{"formula": "AlAuGeSe4", "sg": "C2", "xc": "SCAN0", "calculated band gap [eV]": 2.68}
{"formula": "IrCo6Pt", "sg": "Pmmm", "case": "neutral Pt vacancy, 32-atom cell", "xc": "MS-B86bl", "density of states within about 0.4 eV of the Fermi level [states/eV per atom]": 0.920, "spin polarisation near the Fermi level [%]": -40.87, "net spin moment of the cell [μB]": 46.43, "largest spin moment on one atom [μB]": 1.892}
{"formula": "AgScP2Se6", "case": "Te_Se defect in a sheet, 1 in 18", "xc": "HSE06", "calculated widest gap near the Fermi level [eV]": 2.560, "calculated gap between filled and empty levels [eV]": 2.560}
{"formula": "beta-Co2As2O7", "sg": "C2/m", "xc": "PBEsol", "remark": "doubtful: it relaxed to a cell whose proportions differ from the given one's by over 8%; without LO-TO splitting", "highest zone-center phonon [cm-1]": 911}
{"formula": "TaBSe", "sg": "R-3m", "case": "neutral Ta interstitial, 24-atom cell", "xc": "HSE06+D3(BJ)", "density of states within about 0.4 eV of the Fermi level [states/eV per atom]": 0.358}
{"formula": "Ge8S3Se3Te2", "sg": "Cm", "xc": "r²SCAN+rVV10", "electron effective mass [m_e]": 0.25}
{"formula": "Al2GdSi2", "sg": "P-3m1", "case": "Y_Gd defect, 1 in 6", "xc": "HSE06", "density of states within about 0.4 eV of the Fermi level [states/eV per atom]": 0.269, "spin polarisation near the Fermi level [%]": 7.49, "net spin moment of the cell [μB]": 36.01, "largest spin moment on one atom [μB]": 7.141}
{"formula": "HfFeMnSi2", "sg": "I-4m2", "case": "(100) surface plane, 5.5 Å film", "xc": "SevenNet-l3i5 (machine-learned potential)", "surface energy [J/m2]": 2.34}
{"formula": "Cd3SnSe4", "sg": "I-42m", "case": "Li substituting for Sn, 1 in 4", "xc": "HSE06", "remark": "doubtful: it includes the strain energy of another functional's geometry", "substitution energy [eV]": -2.12}
{"formula": "Al2BaTe4", "sg": "P4/nbm", "case": "(101) surface plane, 7.8 Å film", "xc": "WC", "remark": "doubtful: it includes the strain energy of another functional's geometry", "surface energy [J/m2]": 0.53}
{"formula": "Hf2WSi2", "sg": "P4/mbm", "case": "(100) surface, 13.2 Å film", "xc": "r²SCAN+rVV10+SOC", "calculated band gap [eV]": 0.00}
{"formula": "TaSiC2", "sg": "Cm", "case": "(010) surface plane, 4.9 Å film", "xc": "PBEsol", "work function [eV]": 4.63}